Simulation summary

We ran r²SCAN on a neutral gallium vacancy defect (VGa) (site 4 of 4) in In3Ga4As7 (space group P1) (28-atom supercell) and found that its average outward displacement of the defect's nearest neighbors is -0.199 Å and its maximum atomic displacement in the host lattice is 0.446 Å. We ran HSE06 on the (11-20) surface plane of LaGa2Si2 (space group P-3m1) (12.8 Å thick film) and found that its DOS near EF (about ±0.2 eV) is 0.401 states/eV per atom. When the (11-20) surface plane of Ti2Si (space group P63/mmc) (8.8 Å thick film) is calculated with HSE06 (remark: doubtful: it includes the strain energy of another functional's geometry), the specific surface energy is 2.10 J m-2. We ran PBEsol+DMFT on ScTi5Zn7 (space group R3m) and found that its computed energy band gap is 0.00 eV. When a 2D sheet of TlBr (space group Cmcm) (layer count 2) is calculated with HSE06, the computed energy band gap is 3.26 eV. As measured, bulk TlBr (Pm-3m) has a band gap of 2.7 eV. When a lead substitutional on silicon (PbSi) in 2H-SiC (space group P63mc) (dopant: Pb, 2.78%) is calculated with r2SCAN+D3(BJ), the computed largest spacing between adjacent energy levels near the Fermi level is 2.631 eV and the computed E_LUMO − E_HOMO is 2.631 eV. Experiment gives undoped SiC (2H, P63mc) a band gap of 3.3 eV (indirect). When Ba3Mg2In7 (space group R-3m) is calculated with PET-OMat-S (machine-learned potential) (remark: without LO-TO splitting), the highest-frequency Γ mode without LO–TO splitting is 231 cm^-1. We ran PBEsol+D3(BJ) on Sn2SiGe3Se12 (space group P1) and found that its computed energy band gap is 1.19 eV.